gaseous SnMeBr⁺, doublet, cation of: bromo(methyl)tin / ωB97X-D3(BJ) / Hirshfeld charge on Sn 0.80 e / charge on the methyl ligand from Hirshfeld population analysis 0.17 e / Hirshfeld charge on Br 0.03 e / net Hirshfeld spin population at the Sn site 0.51 / Hirshfeld-partitioned spin population of the methyl fragment 0.36 / net Hirshfeld spin population at the Br site 0.14
gaseous SnHMe⁺, doublet, rearranged, cation of: hydrido(methyl)tin / ωB97X-D3(BJ) / Hirshfeld charge on Sn 0.79 e / net Hirshfeld spin population at the Sn site 0.96
gaseous SnH2Cl⁺, singlet, cation of: chlorodihydridotin / ωB97X-D3(BJ) / Hirshfeld charge on Sn 0.94 e / q_Hirshfeld per H atom 0.03 e / Hirshfeld charge on Cl 0.00 e
gaseous SnCl2(py), name: dichloro(pyridine)tin / ωB97X-D3(BJ) / Hirshfeld charge on Sn 0.32 e / q_Hirshfeld per Cl atom -0.30 e / Hirshfeld charge on the pyridine ligand 0.29 e
gaseous SnCp⁻, triplet, rearranged, anion of: (cyclopentadienyl)tin / ωB97X-D3(BJ) / Hirshfeld charge on Sn -0.38 e / net Hirshfeld spin population at the Sn site 1.77
gaseous Sn(CH2SiMe3)Cl3, name: trichloro(trimethylsilylmethyl)tin / ωB97X-D3(BJ) / Hirshfeld charge on Sn 0.55 e / Hirshfeld charge on the trimethylsilylmethyl ligand 0.01 e / q_Hirshfeld per Cl atom -0.19 e
gaseous SnCl3(NC4H8), name: trichloro(pyrrolidino)tin / ωB97X-D3(BJ) / Hirshfeld charge on Sn 0.58 e / lowest Hirshfeld (stockholder) charge at any one chlorine centre -0.18 e / Hirshfeld charge of the most positive chlorine atom -0.17 e / Hirshfeld charge on the pyrrolidino ligand -0.07 e
gaseous SnMe3(Me-amd)⁺, doublet, cation of: (N,N'-dimethylacetamidinato)trimethyltin / ωB97X-D3(BJ) / Hirshfeld charge on Sn 0.61 e / lowest Hirshfeld charge on a single methyl ligand -0.06 e / highest signed partial charge on one Me ligand (Hirshfeld partitioning) -0.05 e / Hirshfeld charge on the N,N'-dimethylacetamidinato ligand 0.55 e / net Hirshfeld spin population at the Sn site 0.01 / Hirshfeld N_α − N_β for each methyl ligand 0